Computed values

Compound; Space group; Functional; V/N [Å3/atom]
MgIn2SiO6; I4/m; r²SCAN; 10